crystal  system  method  remark  result
gas-phase dissociation TaEtCl → TaEt + Cl  -  r2SCAN-D4//ωB97X-D3(BJ)  not checked against measurements; a ground state's spin is unsure  D_0 5.47 eV
polar orthorhombic (Pca21) ZrO2 with Sc on 6.25% of the cation sites and compensating vacancies on 1.56% of the O sites  (001) film at +3% biaxial strain, one quasi-random Zr30Sc2O63 cell, uniform polarization reversal with oxygen crossing the cation planes, through Pbcm  DFT-LDA  the same calculation in r2SCAN+rVV10 missed its lab check; real films switch at far lower fields  intrinsic switching field from the maximum slope of the energy path, forward 13.7 MV/cm; intrinsic switching field from the maximum slope of the energy path, backward 13.5 MV/cm